Computed values

We ran r²SCAN on YPd2Al4 in No. 62 and found that its EFG V_zz (Y) is 4.06 ×10²¹ V/m² and its η of the EFG at Y is 0.61.

When Ag2ZnGa3 in No. 12 is calculated with r²SCAN, the imaginary part of the dielectric constant due to interband transitions at 0.5 eV is 161, the imaginary part of the dielectric constant due to interband transitions at 0.75 eV is 78, the imaginary part of the dielectric constant due to interband transitions at 1 eV is 46, the imaginary part of the dielectric constant due to interband transitions at 1.25 eV is 28, the imaginary part of the dielectric constant due to interband transitions at 1.5 eV is 24 and the imaginary part of the dielectric constant due to interband transitions at 2 eV is 19.

We ran r²SCAN on BaCuAs2 in No. 63 and found that its ρλ figure of merit along the worst transport axis is 260 ×10⁻¹⁶ Ω m².

When RbCaBr2Cl in No. 127 is calculated with r2SCAN + SOC, the spin splitting ΔE_VB is 0.00 meV, the spin-splitting parameter α of the valence band is 0.00 eV Å, the spin splitting Δ_CB is 0.00 meV and the spin-splitting coefficient α for conduction electrons is 0.00 eV Å.

We ran r²SCAN on Ca2PtCu4Ge3 in No. 115 and found that its perceptual lightness L* is 82, its a* (CIELAB colour) is 2, its b* value is 12 and its C* is 12.

We ran r2SCAN+rVV10 on (H3O)Ag(HSO4)2 in P21/c and found that its oxygen 2p occupation number per atom is 4.9 and its occupied O 2p band center relative to the valence band maximum is -4.54 eV.

We ran r2SCAN+rVV10 shifted to the HSE06 gap on BaSrAuN in No. 63 and found that its index of refraction for a-polarized light (589 nm) is 2.31, its refractive index along the b axis at 589 nm is 3.97 and its index of refraction along c at a wavelength of 589 nm is 2.82.

We ran r²SCAN on Hf2Co2Ni5 in C2/m and found that its elastic constant C46 is 10.1 GPa.

We ran r²SCAN on La2Ni4SbP3 in No. 115 and found that its lanthanum 5d occupation number per atom is 2.4, its lanthanum 4f occupation number per atom is 0.2, its normalized first moment of the occupied La 4f projected density of states about E_F is -2.06 eV, its nickel 3d occupation number per atom is 8.9, its normalized first moment of the occupied Ni 3d projected density of states about E_F is -2.11 eV and its antimony 5s occupation number per atom is 1.5.

We ran r²SCAN on KMnCrSe3 in No. 11 and found that its selenium 4p occupation number per atom is 4.8 and its occupied Se 4p band center relative to the valence band maximum is -2.79 eV.

When Zn3Al7 in No. 12 is calculated with r²SCAN, the calculated E_g is 0.0 eV.

We ran r²SCAN on BaRu2Ge2B in No. 123 and found that its shear modulus is 68.9 GPa, its elastic modulus (E) is 167 GPa, its Poisson's ratio is 0.21, its ρ is 7.41 g/cm3, its modulus of hydrostatic compression is 78.8 GPa and its Ranganathan–Ostoja-Starzewski anisotropy index is 1.4.

We ran r2SCAN+rVV10 on Li2ReCl6 in No. 148 and found that its elastic constant C15 is 1.5 GPa.

We ran r²SCAN on KTb(CO3)2 in C2/c and found that its heat of formation is -2.3 eV/atom.

When K3NdSm2Te6 in No. 12 is calculated with r2SCAN+rVV10, the shortest Sm–Te bond length is 3.15 angstrom, the shortest Nd–Te bond length is 3.18 angstrom and the shortest K–Te bond length is 3.47 angstrom.

When CrPS4 in C2/m is calculated with r2SCAN+rVV10 shifted to the HSE06 gap, the refractive index n for 589 nm light polarised nearly normal to the b–c plane is 2.91, the n (λ = 589 nm, E at 5° to b) is 3.91 and the index of refraction at 589 nm for light polarized 6° from the c-axis is 4.28.

We ran r²SCAN on Er2FeSi2 in No. 12 and found that its elastic constant C44 is 78.4 GPa, its elastic constant C55 is 63.8 GPa, its elastic constant C66 is 84.7 GPa, its elastic constant C15 is -11.0 GPa, its elastic constant C25 is 1.3 GPa and its elastic constant C35 is 1.4 GPa.

When SeF in No. 1 is calculated with r2SCAN+rVV10, the m_e* (DOS) is 1.2 m_0, the effective density of states at the conduction band edge at room temperature is 3.4e+19 cm⁻³, the energy difference between the first and second conduction bands is 1.02 eV, the hole effective mass is 1.3 m_0, the m*_DOS,h is 3.3 m_0 and the valence band effective density of states N_v at room temperature is 1.5e+20 cm⁻³.

We ran r²SCAN on ScPd6Au2 in No. 136 and found that its unscreened intraband plasma energy is 4.33 eV, its minimum unscreened plasma energy over polarizations is 3.72 eV, its plasmonic figure of merit −ε′/ε″ at 633 nm is 0.12, its solar absorptance of an opaque sample is 39 %, its luminous transmittance T_lum for a 10 nm thin film is 25 % and its spectral extent of optical hyperbolicity is 0.00 eV.

We ran r2SCAN+rVV10 shifted to the HSE06 gap on LiAgI2 in No. 156 and found that its n_∞ is 1.97, its electronic dielectric constant is 3.88, its index of refraction n for 589 nm light is 2.04, its long-wavelength birefringence is 0.008, its optical birefringence at 589 nm is 0.005 and its Abbe number is 19.

When CaAcSnN3 in No. 59 is calculated with r²SCAN, the shortest Sn–N bond length is 2.06 angstrom, the shortest Ca–N bond length is 2.43 angstrom and the shortest Ac–N bond length is 2.66 angstrom.

We ran r²SCAN on GeRuSe in Pmn21 and found that its linear pressure coefficient of E_g is 2.9 meV/GPa, its calculated bandgap volume deformation potential α_V is -0.39 eV, its calculated volume deformation potential of the minimum direct band gap is -0.85 eV and its modulus of hydrostatic compression is 137 GPa.

When C16H16N2O3S in P-1 is calculated with r2SCAN+rVV10, the conduction-band effective mass is 20.00 m_0.

When Cr(SeO3)2 in P21/c is calculated with r2SCAN+U shifted to the HSE06 gap, the refractive index along the b axis at 589 nm is 2.46, the refractive index at 589 nm for light polarized nearly perpendicular to the ab plane is 2.58 and the refractive index at 589 nm for light polarized at 10° to a is 2.91.